Calculated properties

Q: What does RPBE+D4 give for chlorine at the coincidence interface joining Cu(111) to a graphene bilayer (one solute atom in 0.66 nm², cells matched 12:13 at the surfaces, in-plane twist 16.1°, graphene strains -1.5% and -1.5%) (remark: the same calculation in r2SCAN missed its lab check; an idealized interface, with no sites tried inside the graphene)?
A: The effect of solute on work of separation, per solute atom, Rice-Wang (positive = cohesion-enhancing, negative = embrittling), Cu-side fracture surface carrying the solute is -1.57 eV.

Task: estimate the RPBE result for S substituting for Si at the metastable form of the coincidence interface of C54 TiSi2(001) with N-terminated wurtzite AlN(000-1) (one solute atom per 0.79 nm², matched at 4:9 surface cells, rotated by 0.1°, AlN strained by 2.5% and 1.9%, with a the shortest axis and c the longest) (remark: the same calculation in r2SCAN missed its lab check; an idealized interface, with no sites tried inside the AlN; the clean interface may be only metastable; the conductor would break within itself first).
Answer: Rice-Wang change in work of separation per solute atom, solute on the TiSi2 fracture surface (negative if embrittling) -1.60 eV